Computed values

[HLE16] Ba2GeTe2F2 [P-4m2], As atom occupying a Te lattice site, 1 in 8: computed max. energy gap near EF = 0.716 eV, computed energy separation between the highest filled and lowest empty states = 0.000 eV
[SG4] Sn3PtSSe7 [P1]: computed max. energy gap near EF = 0.238 eV, computed energy separation between the highest filled and lowest empty states = 0.238 eV